- trigonal Al₃PAs₂ (No. 156), (112̄0) surface plane, 6.0 Å film: DFT-PBE surface energy σ 0.80 J/m2